[r2SCAN with a full core hole] non-crystalline In-Zn oxide of metal composition In:Zn = 5:1, O atom (neighbours In at 2.05 Å (which has 4 O), In at 2.15 Å (5 O), In at 2.25 Å (5 O), In at 2.38 Å (6 O); 2.63 Å from the defect) at an O vacancy (charge +2; the missing O was bonded to 2 In and 2 Zn; nearest metals Zn at 2.3 Å, In at 2.4 Å, In at 2.4 Å, Zn at 2.7 Å and In at 3.8 Å), spectrum broadened by 1 eV, photon energies calibrated using the experimental ZnO peak (remark: not checked against measurements; a learned potential made the glass): absolute height of the 1st of 3 peaks in the oxygen K-edge absorption spectrum = 1.07 Mb, absolute height of the 2nd of 3 peaks in the oxygen K-edge absorption spectrum = 0.53 Mb, oxygen K-edge X-ray absorption cross section at peak 3 of 3 = 0.63 Mb
[r2SCAN with a full core hole] amorphous InGaZnO4 cooled from the melt at 3 K/ps, O atom (of a hydroxyl; neighbours Zn at 2.02 Å (which has 4 O), In at 2.15 Å (6 O), In at 2.46 Å (6 O); H at 0.969 Å; 0.97 Å from the defect) at interstitial H (charge +1; as a hydroxyl; nearest metals Zn at 2.4 Å, In at 2.6 Å, In at 2.7 Å, In at 2.8 Å and In at 2.8 Å), spectrum broadened by 1 eV, photon energies calibrated using the experimental ZnO peak (remark: not checked against measurements; a learned potential made the glass): absolute height of the 1st of 2 peaks in the oxygen K-edge absorption spectrum = 1.36 Mb, absolute height of the 2nd of 2 peaks in the oxygen K-edge absorption spectrum = 0.78 Mb
[r2SCAN with half a core hole] non-crystalline In-Ga oxide of metal composition In:Ga = 1:5, O atom (neighbours Ga at 1.86 Å (which has 4 O), Ga at 1.88 Å (5 O), Ga at 2.20 Å (5 O)), pristine structure from quench run 8, 1 eV line broadening, absolute energy scale set by the measured peak of ZnO (remark: not checked against measurements; a learned potential made the glass): absolute height of the 1st of 3 peaks in the oxygen K-edge absorption spectrum = 1.58 Mb, absolute height of the 2nd of 3 peaks in the oxygen K-edge absorption spectrum = 0.92 Mb, oxygen K-edge X-ray absorption cross section at peak 3 of 3 = 0.57 Mb
[r2SCAN with half a core hole] a-InGaZnO (In:Ga:Zn = 1:3:6), O atom (neighbours Zn at 1.95 Å (which has 4 O), Zn at 1.96 Å (4 O), Zn at 2.01 Å (4 O), Zn at 2.11 Å (4 O); 2.0 Å from the defect) at an O vacancy (charge +2; the missing O was bonded to 1 Ga and 3 Zn; nearest metals Zn at 2.0 Å, Zn at 2.1 Å, Zn at 2.1 Å, Ga at 2.5 Å and Zn at 3.2 Å), spectrum broadened by 1 eV, photon energies calibrated using the experimental ZnO peak (remark: not checked against measurements; a learned potential made the glass): absolute height of the 1st of 4 peaks in the oxygen K-edge absorption spectrum = 1.23 Mb, absolute height of the 2nd of 4 peaks in the oxygen K-edge absorption spectrum = 1.00 Mb, oxygen K-edge X-ray absorption cross section at peak 3 of 4 = 0.71 Mb, σ_abs at the 4th of 4 O K-edge maxima = 0.56 Mb
[LAK with a full core hole on r2SCAN geometries] non-crystalline In-Zn oxide of metal composition In:Zn = 2:1, O atom (of a hydroxyl; neighbours In at 2.21 Å (which has 5 O), In at 2.25 Å (6 O), In at 2.45 Å (6 O); H at 0.975 Å; 0.98 Å from the defect) at interstitial H (charge +1; as a hydroxyl; nearest metals In at 2.6 Å, In at 2.6 Å, In at 2.6 Å, In at 2.7 Å and Zn at 2.8 Å), spectrum broadened by 1 eV, photon energies calibrated using the experimental ZnO peak (remark: not checked against measurements; a learned potential made the glass; includes a lasting rearrangement of the glass): absolute height of the 1st of 3 peaks in the oxygen K-edge absorption spectrum = 1.55 Mb, absolute height of the 2nd of 3 peaks in the oxygen K-edge absorption spectrum = 0.74 Mb, oxygen K-edge X-ray absorption cross section at peak 3 of 3 = 0.45 Mb
[r2SCAN with half a core hole] non-crystalline In-Zn oxide of metal composition In:Zn = 1:2, O atom (neighbours Zn at 1.94 Å (which has 4 O), Zn at 1.97 Å (4 O), Zn at 2.00 Å (4 O), In at 2.24 Å (6 O)), pristine structure from quench run 5, 1 eV line broadening, absolute energy scale set by the measured peak of ZnO (remark: not checked against measurements; a learned potential made the glass): absolute height of the 1st of 2 peaks in the oxygen K-edge absorption spectrum = 1.15 Mb, absolute height of the 2nd of 2 peaks in the oxygen K-edge absorption spectrum = 0.65 Mb